Computed values

## gaseous Si(NMe2)2(OH), name: bis(dimethylamido)(hydroxo)silicon
binary-encounter-Bethe (BEB) theory on Hartree-Fock orbitals with an ωB97M-V threshold results
remark: not checked against measurements
maximum total electron ionization cross section σ_max: 20.0 Å²
E(σ_max) for electron-impact ionization: 77 eV

## gaseous TaHF2, name: difluorohydridotantalum
binary-encounter-Bethe (BEB) theory on Hartree-Fock orbitals with an ωB97M-V threshold results
remark: not checked against measurements; Hartree-Fock's electronic state may differ from DFT's; a ground state's spin is unsure
maximum total electron ionization cross section σ_max: 6.69 Å²
E(σ_max) for electron-impact ionization: 89 eV

## gaseous Ir(CO)2(NO), name: dicarbonyl(nitrosyl)iridium
binary-encounter-Bethe (BEB) theory on Hartree-Fock orbitals with an ωB97M-V threshold results
remark: not checked against measurements; Hartree-Fock's electronic state may differ from DFT's
maximum total electron ionization cross section σ_max: 13.2 Å²
E(σ_max) for electron-impact ionization: 90 eV

## gaseous OsOF4, name: tetrafluorooxoosmium
binary-encounter-Bethe (BEB) theory on Hartree-Fock orbitals with an ωB97M-V threshold results
remark: not checked against measurements; its ionization threshold is unsure; Hartree-Fock's electronic state may differ from DFT's
maximum total electron ionization cross section σ_max: 8.50 Å²
E(σ_max) for electron-impact ionization: 122 eV